DFT results

When a surface In atom (bonded to 3 O, and to C of the adsorbate; 0.6 Å below the adsorbate-free surface's top heavy atom) beside reacted InEt3 (split into C4H10In (on O) and C2H5 (on In)) on bare, unpassivated amorphous InGaZnO4 (coverage = 0.86/nm2) is calculated with r2SCAN ΔSCF on r2SCAN+rVV10 geometries (remark: its lab check passed, but had no case like this; one small patch, and a learned potential made the glass; other products may be lower), the In 3d5/2 binding energy shift relative to the substrate peak is -0.02 eV, the ΔBE_initial(In 3d5/2) vs. substrate peak is -0.02 eV and the final-state contribution to the In 3d5/2 core-level shift relative to the substrate peak is 0.00 eV.